Computed values

compound, symmetry, system, functional, remark, result
aqueous cleavage of the B-O bond of B(OH)2-OSi(OH)3 (a cluster model of borosilicate glass) by OH⁻ with N(CH3)4⁺, -, "associative reaction path, 1 M etchant as a preformed complex, 3 added explicit waters", r2SCAN-D4/SMD//B3LYP-D4, this method missed its lab check; the change with temperature is unreliable, log10(k_Eyring/s⁻¹) per bond at 80 °C with 1 mol/L pre-associated etchant 7.5
elementary step CH3NCH2CHN(CH2)CH3* → CH3NCH2CH* + CH3NCH2* on NiSi(111) with mixed Ni/Si termination, -, -, harmonic transition-state theory on optB88-vdW//rev-vdW-DF2, the same calculation in rev-vdW-DF2 missed its lab check on barriers, "log₁₀ of the forward rate constant kf (s⁻¹) at 200 °C 5.6; log₁₀ of the forward rate constant kf (s⁻¹) at 300 °C 7.1; log₁₀ of the forward rate constant kf (s⁻¹) at 400 °C 8.2; log10(k_rev/s⁻¹) at 300 °C, per site at unit coverages -6.5"
Ge(100)-(2×1):H with one H bonded to each Ge of every dimer, -, "band of the skeletal bend at N bonded to two C and Hf (mixed with the skeletal bend at Hf bonded to Ge and three N; torsion of CH3 bonded to N; one mode per cell) at the reacting site after the step Ge-H* + Hf(NMe2)4 → Ge-Hf(NMe2)3* + HNMe2, slab model with a cell area of 1.3 nm²", r2SCAN+rVV10, "not checked against measurements; this method's intensities are noisy on Si and Ge, and weak ones by twofold or more; the product may have lower forms", out-of-plane IR intensity per cell 3.8 km/mol
B1 magnesia, -, "scandium dopant on a magnesium site, net charge +1 per defect, number density 1 x 10^20/cm^3, scattering by free charge carriers excluded", PBEsol (partly with r2SCAN force constants) + T-matrix and Boltzmann transport, the same calculation in r2SCAN missed its lab check on dopants that give free carriers; the defect's scattering is probably a little low, κph at 300 K for a 20 nm phonon-boundary scattering length 18.2 W m-1 K-1; κph at 300 K for a 100 nm phonon-boundary scattering length 29.6 W m-1 K-1; κph at 300 K for a 1000 nm phonon-boundary scattering length 40.0 W m-1 K-1
"aqueous Zr(OH)3-OZr(OH)3 + H2O2 reaction (Zr–O cleaved, etchant O–O bond preserved, ZrO2 cluster model)", -, "3 additional explicit water molecules, 1 M etchant, pathway in which the metal first binds the incoming group", LC-ωPBE-D3(BJ)/SMD//B3LYP-D4, "this method missed its lab check; the change with temperature is unreliable; the metal has fewer neighbors than in many solids, so may react far more easily than its film; the metal may hold too few waters; ωB97M-V's barriers on metals are below measured ones; forms with a further bridge, which can be much lower, were left out", lg(k/s⁻¹) per bond from Eyring theory at 80 °C and c(etchant) = 1 mol/L 3.7
SiH2F2 adsorbed on tetragonal MoSi2(110) with mixed Mo/Si termination, -, -, RPBE//rev-vdW-DF2, the same calculation in rev-vdW-DF2 missed its lab check on binding energies, adsorption free energy in the harmonic approximation at 200 °C and 10 Pa 0.62 eV; adsorption free energy in the harmonic approximation at 300 °C and 10 Pa 0.87 eV; adsorption free energy in the harmonic approximation at 400 °C and 10 Pa 1.11 eV
Y-substituted polar orthorhombic ZrO2 with Y on 6.25% of cation sites and 1.56% of the O sites vacant to compensate it, -, "(001) film, in-plane biaxial strain +3%, a single quasi-random Zr30Y2O63 configuration, best (lowest) unconstrained path found for reversing P in 32 f.u.", r2SCAN+rVV10, -, V/N_cation at the transition state 35.86 Å3; theoretical bandgap (at the transition state) 3.87 eV
"butanal adsorbed on amorphous Si2N2O with 1.7 NH2, 3.4 OH and 3.4 NH per nm²", -, "adsorbed without dissociation, 0.85/nm²", r2SCAN+rVV10, "not checked against measurements; one small patch, and a learned potential made the glass; the surface is metastable, as it has a lower form", Ead (negative values indicate attraction to the surface) -1.34 eV
amorphous indium gallium zinc oxide with an atomic ratio of In:Ga:Zn = 3:2:1, -, "O atom (neighbours In at 2.05 Å (which has 5 O), In at 2.15 Å (5 O), In at 2.16 Å (6 O); 3.01 Å from the defect) at an O vacancy (charge +1; the missing O was bonded to 2 In and 1 Ga; nearest metals In at 1.8 Å, In at 2.1 Å, Ga at 2.3 Å, In at 3.0 Å and Ga at 3.4 Å)", LAK on r2SCAN geometries, a learned potential made the glass; it may ionize in a larger cell; this form is never the stable one in HSE06, local s spin magnetization inside the PAW sphere 0.006 electrons; np↑ − np↓ within the atomic PAW sphere 0.034 electrons
amorphous indium gallium zinc oxide with an atomic ratio of In:Ga:Zn = 1:2:1, -, "O vacancy (charge +1; the missing O was bonded to 1 In, 1 Ga and 1 Zn; nearest metals Ga at 2.0 Å, Zn at 2.0 Å, In at 2.9 Å, Ga at 3.1 Å and Ga at 3.2 Å)", LAK on r2SCAN geometries, not checked against measurements; a learned potential made the glass; this form is never the stable one in HSE06, "standard deviation σ of the entire In, Ga and H hyperfine pattern in ESR 73.0 mT; RMS field spread σB of the whole In, Ga and H EPR hyperfine pattern about its center of gravity (largest single-nucleus contribution excluded) 9.5 mT; fractional spin participation ratio in a supercell of approximately 170 atoms 0.038"
hydroxyl-terminated α-Al2O3(0001) at a bridging OH coverage of 15.3 nm⁻², -, "surface O atom (bonded to 2 Al, and to Hf of the adsorbate; accepting an H bond from O; level with the adsorbate-free surface's top heavy atom) beside the adsorbed product of the step O-H* + HfBr4 → O-HfBr3* + HBr, θ = 0.73 nm⁻²", PBEsol ΔSCF on r2SCAN+rVV10 geometries, "its lab check passed, but had no case like this; the product may have lower forms", O 1s XPS binding energy referred to the vacuum level of the surface before adsorption and calibrated to a single measured peak 534.26 eV; O 1s core-level shift with respect to the substrate line -0.08 eV
indium(III) phosphide, F-43m, "sheared along [-1-12] on (111), cell otherwise free to relax", r²SCAN, -, strain energy at 1.4% shear strain 0.4 meV/atom; strain energy at 3.5% shear strain 2.7 meV/atom; strain energy at 7% shear strain 11.3 meV/atom; strain energy at 10.5% shear strain 26.1 meV/atom; strain energy at 14% shear strain 47.6 meV/atom; strain energy at 17.5% shear strain 76.0 meV/atom
palladium monosilicide, Pnma, "palladium interstitial, most favourable hollow-site position identified, excluding dumbbell configurations", RPBE + dilute-defect thermodynamics, not checked against measurements, Arrhenius formation energy at 300 °C at exact stoichiometry 1.90 eV; Arrhenius formation energy at 300 °C in Pd-rich material (0.2 at.% excess Pd) 1.16 eV; Arrhenius formation energy at 300 °C in Si-rich material (0.2 at.% excess Si) 2.54 eV
amorphous indium gallium zinc oxide with an atomic ratio of In:Ga:Zn = 2:1:1, -, "O atom (bonded to 3 In and 1 Zn; 3.22 Å from the defect) at interstitial H (charge -1; as a hydroxyl; nearest metals In at 2.7 Å, In at 2.8 Å, In at 2.9 Å, Ga at 2.9 Å and Ga at 2.9 Å)", r²SCAN, "not checked against measurements; a learned potential made the glass; metals trap two of the electrons, and in HSE06 such forms are almost never as stable as charge +1; includes a lasting rearrangement of the glass; without the cell's charged background, about 0.2 eV higher per unit of positive charge; with the core hole its sign may differ", "initial-state O 1s core-level binding energy shift relative to the O average in the defect-free film -0.19 eV; ΔEB(O 1s, initial state) with respect to the same site in the defect-free cell 0.00 eV"
reaction CH* → C* + H* on Mo/N-terminated β-Mo2N(001), -, -, harmonic transition-state theory on RPBE//rev-vdW-DF2, -, "log₁₀ of the forward rate constant kf (s⁻¹) at 200 °C 7.4; log₁₀ of the forward rate constant kf (s⁻¹) at 300 °C 8.4; log₁₀ of the forward rate constant kf (s⁻¹) at 400 °C 9.1; log10(k_rev/s⁻¹) at 300 °C, per site at unit coverages 6.6"
isolated N⁰–Sn⁰ atom pair, -, for the lowest-energy unrestricted determinant found, scalar-relativistic r2SCAN, -, excess of α over β electrons at an interatomic distance of 0.45 Å 1; excess of α over β electrons at an interatomic distance of 0.5 Å 1; excess of α over β electrons at an interatomic distance of 0.6 Å 1; excess of α over β electrons at an interatomic distance of 0.7 Å 1; excess of α over β electrons at an interatomic distance of 0.8 Å 1; excess of α over β electrons at an interatomic distance of 0.9 Å 1
gas-phase reaction SiMe3(Me-amd) → SiMe2(Me-amd) + Me, -, "Me-amd: N,N'-dimethylacetamidinato", a collision-limit estimate on r2SCAN-D4//PBE0-D3(BJ), not checked against measurements, log10 of an upper bound on the high-pressure rate constant in s⁻¹ at 200 °C -17.3; log10 of an upper bound on the high-pressure rate constant in s⁻¹ at 300 °C -11.0; log10 of an upper bound on the high-pressure rate constant in s⁻¹ at 400 °C -6.6
a-SiO2 surface at a coverage of 4.1 OH/nm², -, "band of the rock of CH3 bonded to Si (the 2nd highest in wavenumber of 3 such; one mode per cell) at the reacting site after the step O-H* + SiMe3Cl → O-SiMe2Cl* + CH4, slab model with a cell area of 1.5 nm²", r2SCAN+rVV10, "not checked against measurements; one small patch, and a learned potential made the glass; the product may have lower forms", out-of-plane IR intensity per cell 0.1 km/mol
the gas-phase reaction SnMe3(CH2tBu) → SnMe3 + CH2tBu, -, -, a collision-limit estimate on ωB97M(2)//PBE0-D3(BJ), not checked against measurements, log10 of an upper bound on the high-pressure rate constant in s⁻¹ at 200 °C -11.9; log10 of an upper bound on the high-pressure rate constant in s⁻¹ at 300 °C -6.3; log10 of an upper bound on the high-pressure rate constant in s⁻¹ at 400 °C -2.4
amorphous indium gallium zinc oxide with an atomic ratio of In:Ga:Zn = 1:1:4, -, "O atom (bonded to 1 In, 1 Ga and 2 Zn at 1.89 to 2.38 Å), quenched sample no. 3, free of defects", r2SCAN with semicore states, such values missed their lab check; a learned potential made the glass, NQCC C_Q for ¹⁷O 2.92 MHz
"thermal ALD of Cu on Cu(111) from Cu(dmap)2, then NH3", -, "doses: 10 Pa for 2 s then 100 Pa for 10 s, with 5 s purges, dmap: 1-dimethylamino-2-propoxide", a mean-field microkinetic model on optB88-vdW//rev-vdW-DF2 (worse than guessing on published processes), "this model missed its lab check; the precursor already loosens a ligand as it lands; the model has no sink for the precursor's carbon, so any that stays limits growth; unlimited, CVD-like growth from an endless supply of gas", net Cu gain per ALD cycle at a substrate temperature of 100 °C 88 atoms/nm²; net Cu gain per ALD cycle at a substrate temperature of 200 °C 8300 atoms/nm²; net Cu gain per ALD cycle at a substrate temperature of 300 °C 120000 atoms/nm²; net Cu gain per ALD cycle at a substrate temperature of 400 °C 120000 atoms/nm²
gas-phase dissociative ionization e⁻ + TaCl3(OMe) → TaCl3 + OCH3⁺ (rearranged) + 2 e⁻, -, -, B2GP-PLYP-D3(BJ)//ωB97X-D3(BJ), not checked against measurements; a ground state's spin is unsure, thermodynamic threshold (T = 0 K) 11.80 eV
"amorphous Si40C44H60 (SiC:H, [H] = 42 at.%)", -, "reaction Si-C + HF → Si-F + H-C of one molecule with one Si-C bond, at one 1.9 Å bond picked for a low transition state, with the attacked Si bonded to 4 C, and the leaving C to 4 Si at angles of 86°, 121° and 122° to the bond, in the product", r2SCAN+rVV10, the glass is a bond-switching model, Si···C separation of the attacked centre and the leaving atom 2.63 angstrom; d(Si–F) between the attacked atom and the F from the molecule 1.71 angstrom; d(F_molecule–H_transferred) 1.59 angstrom; leaving C–transferred H separation 1.08 angstrom
"aqueous SiF3-OSi(OH)F2 + HF reaction (Si–O cleavage, SiO2 cluster model)", -, "associative pathway, 3 additional explicit waters, etchant concentration 1 mol/L", ωB97M-V/C-PCM//B3LYP-D4, this method missed its lab check, "Gibbs free energy of the reactant complex relative to the separated reactants at 25 °C 17.7 kJ/mol; Gibbs energy of activation for TS1 measured from the separated reactants (Si-F formation and H transfer, 25 °C) 29.8 kJ/mol; ΔG of the first intermediate (adduct) vs. separated reactants at 25 °C 8.0 kJ/mol; Gibbs free energy of TS2 (Si–O bond formation) relative to the separated reactants at 25 °C 22.6 kJ/mol; relative free energy at 25 °C of the adduct formed as the second intermediate, with the sum of the isolated reactants set to zero 25.2 kJ/mol; Int3 adduct free energy vs. free reactants (25 °C) 4.2 kJ/mol"